Calculated properties

| formula | symmetry | system | functional | remark | ΔE_sub [eV] |
|---|---|---|---|---|---|
| tetragonal LaMn2BSi2 | #123 | gallium on the boron site, on 1 of 4 sublattice sites | DFT-PBEsol | - | 2.17 |
| wurtzite ZnSe | - | calcium on the zinc site, on 1 of 24 sublattice sites | r2SCAN-L | doubtful: it includes the strain energy of another functional's geometry | -1.74 |
| trigonal Pd2Si | #157 | cobalt on the silicon site (site 2 of 2), on 1 of 9 sublattice sites | vdW-DF | doubtful: it includes the strain energy of another functional's geometry | 1.90 |
| rhombohedral CaNiO3 | #167 | yttrium on the calcium site, on 1 of 8 sublattice sites | DFT (r2SCAN) | - | -3.96 |
| delta-FeAl3Si2 | #60 | antimony on the silicon site, on 1 of 8 sublattice sites | hybrid DFT (HSE06) | - | 0.72 |
| tetragonal GeS2 | #122 | ruthenium on the germanium site, on 1 of 10 sublattice sites | hybrid DFT (HSE06) | - | 1.43 |
| orthorhombic Cs2TiP2 | #72 | vanadium on the titanium site, on 1 of 6 sublattice sites | DFT-PBEsol | - | 1.07 |
| rhombohedral Nb2Mn3Pt | #166 | silver on the platinum site, on 1 of 4 sublattice sites | DFT (LDA) | doubtful: it includes the strain energy of another functional's geometry | 2.36 |
| Cd4ZnS4Te | I-4m2 | Br substituting for S (next to 4 Cd), 1 in 12 | SevenNet-l3i5 (machine-learned potential) | - | -0.01 |
| In6PAs2Sb3 | P1 | Ga substituting for In (site 5 of 6), 1 in 12 | DFT (r2SCAN) | - | -0.08 |
| ScCu5Ga7 | Cm | Zn substituting for Ga (next to 4 Cu, 9 Ga and 1 Sc), 1 in 14 | PET-MAD-S 1.6 (machine-learned potential) | - | -0.06 |
| ZrTiSe4 | P2/m | C substituting for Se (next to 1 Ti and 2 Zr), 1 in 16 | rVV10 | - | 3.52 |
| monoclinic Ga2Al3P5 | #5 | cadmium on the aluminum site (site 2 of 2), on 1 of 9 sublattice sites | hybrid DFT (HSE06) | doubtful: it includes the strain energy of another functional's geometry | 2.60 |
| gamma-TiAl | P4/mmm | Ru substituting for Ti, 1 in 16 | mBEEF | doubtful: it includes the strain energy of another functional's geometry | -0.08 |
| orthorhombic Mo4Ni3 | #65 | iron on the molybdenum site (15-fold site), on 1 of 16 sublattice sites | DFT (r2SCAN) | - | 0.23 |
| rhombohedral Cd4Zn3Te7 | #160 | thallium on the cadmium site (site 1 of 4), on 1 of 12 sublattice sites | DFT (r2SCAN) | - | 1.36 |
| trigonal SrCa2As2 | #164 | lutetium on the calcium site, on 1 of 12 sublattice sites | hybrid DFT (HSE06) | doubtful: it includes the strain energy of another functional's geometry | 0.74 |
| trigonal Ca2PdAu3In2 | #156 | barium on the calcium site (14-fold site), on 1 of 8 sublattice sites | DFT (r2SCAN) | - | 0.78 |
| monoclinic Ga2Al2P3Sb | #6 | boron on the gallium site (next to 3 P and 1 Sb), on 1 of 8 sublattice sites | hybrid DFT (HSE06) | doubtful: it includes the strain energy of another functional's geometry | 1.43 |
| monoclinic PtSeTe | #12 | gallium on the platinum site (next to 6 Se), on 1 of 12 sublattice sites | MACE-MPA-0 (machine-learned potential) | doubtful: it includes the strain energy of another functional's geometry | -0.02 |
| NbSe2 | P63/mmc | Bi substituting for Nb (site 2 of 2), 1 in 12 | r2SCAN+D3(BJ) | - | 3.65 |
| orthorhombic Sr2Ag3Zn | #69 | magnesium on the zinc site, on 1 of 6 sublattice sites | MACE-MPA-0 (machine-learned potential) | - | 0.32 |
| trigonal Ba3Au2Zn2P4 | #164 | copper on the zinc site, on 1 of 8 sublattice sites | r2SCAN+SOC | doubtful: it includes the strain energy of another functional's geometry | 0.50 |
| orthorhombic W3MoGeSi7 | #44 | zirconium on the tungsten site (next to 1 Ge and 9 Si), on 1 of 9 sublattice sites | DFT-PBEsol | - | 0.15 |
| tetragonal ZrCoSi | #129 | aluminum on the silicon site, on 1 of 8 sublattice sites | hybrid DFT (HSE06) | - | 1.40 |
| orthorhombic ScFeCo2Sb2 | #31 | ruthenium on the iron site, on 1 of 4 sublattice sites | r2SCAN+rVV10 | doubtful: it includes the strain energy of another functional's geometry | 0.01 |
| hexagonal WAl5 | #182 | tin on the aluminum site (site 1 of 3), on 1 of 30 sublattice sites | DFT-PBEsol | - | 1.30 |
| B2 WMo | #221 | tantalum on the tungsten site, on 1 of 16 sublattice sites | DFT-PBEsol | - | -0.63 |
| GaN | - | rhodium on the gallium site, on 1 of 18 sublattice sites | DFT-PBEsol | - | 4.95 |
| monoclinic Ga2AlAs3 | #5 | germanium on the arsenic site (site 2 of 3), on 1 of 24 sublattice sites | TM | doubtful: it includes the strain energy of another functional's geometry | 1.37 |
| HfNi2Si2 | P4/nmm | Zr substituting for Hf, 1 in 8 | r2SCAN+SOC | - | -0.32 |
| hexagonal Pd2Ag7 | #189 | cadmium on the silver site (13-fold site), on 1 of 21 sublattice sites | DFT-PBEsol | doubtful | -0.51 |